Calculated properties

DFT (LDA) gives wurtzite AlN doped with 27.1% Sc on the cation sites ((0001) monodomain film, in-plane biaxial strain 0%, a single quasi-random Al35Sc13N48 configuration) (remark: not checked against measurements) a stress-form piezoelectric constant (e33) of 2.50 C/m2, a stress-form piezoelectric constant (e31) of -0.79 C/m2, a stress-form piezoelectric constant (e15) of -0.29 C/m2 and a piezoelectric stress constant e31,f of a clamped thin film of -2.34 C/m2.